Calculated properties

## pristine ruthenium (0001) substrate, surface Ru atom (bonded to H and 9 Ru, and to C of the adsorbate; level with the adsorbate-free surface's top heavy atom; one of 4 alike) beside intact adsorbed Pt(MeCp)Me3, θ = 0.99 nm⁻²
r²SCAN on r²SCAN+rVV10 geometries results
remark: partly dissociated, with a bond stretched by over 18%; at best metastable, as a reacted form is lower
ground-state Bader charge of Ru: 0.04 e
Bader charge on core-ionised Ru, counting the hole's positive charge: -0.24 e